DFT results

Q: What does HSE06+D3 give for rhombohedral TcVF₆ (R-3)?
A: The calculated minimum direct band gap is 1.65 eV and the D_calc is 4.07 g/cm³.

Q: What does r²SCAN give for orthorhombic CoRbO₂ (Cmcm)?
A: The formation energy from the elements is -1.43 eV per atom.